DFT results

clean, 2×1-reconstructed (001) face of silicon, band of the antisymmetric Ge-H stretch of GeH3 bonded to Si (2 modes per cell) at the reacting site after the step GeH4(g) → GeH3* + H* (at the two atoms of one dimer (bare Si and bare Si)), 2.4 nm² cell by GGA-PBEsol (remark: not checked against measurements; the product may have lower forms; rough, from few k-points) => IR intensity per cell summed over both in-plane directions 220 km/mol
a-SiO2 (4.1 OH/nm²), band of the bend of OH bonded to Si (the higher in wavenumber of 2 such; one mode per cell) at the reacting site after the step O-SiHCl2* + H2O → O-SiHCl(OH)* + HCl (earlier: SiHCl3 binds at O-H and loses Cl as HCl), 1.5 nm² cell by GGA-PBEsol (remark: not checked against measurements; one small patch, and a learned potential made the glass; the product may have lower forms) => infrared band strength per cell for out-of-plane polarisation 30 km/mol